{"compound": "Au6 In3 Sb2", "space_group": "#14", "method": "PET-OMat-S (machine-learned potential)", "formation energy [eV per atom]": -0.10}
{"compound": "As1 Ga2 In1 N2", "space_group": "#156", "system": "Eu-for-In substitution (site 2 of 2), 1/8 substitution", "method": "r²SCAN", "remark": "doubtful", "net spin moment of the cell [μB]": 6.605, "largest spin moment on one atom [μB]": 6.317}
{"compound": "(100)-oriented ordered Rb0.5Li0.5Cl surface", "space_group": "#63", "system": "6.1-Å-thick slab", "method": "LDA", "remark": "doubtful: it includes the strain energy of another functional's geometry", "surface energy [J/m²]": 0.43}
{"compound": "(100)-oriented B2 C1 Ce1 Rh2 surface", "space_group": "#139", "system": "7.6-Å-thick slab", "method": "r²SCAN", "mean distance to the nearest neighbour [Å]": 1.887, "distance between the film's outermost nuclei [Å]": 5.715, "shortest distance between two atoms [Å]": 1.470}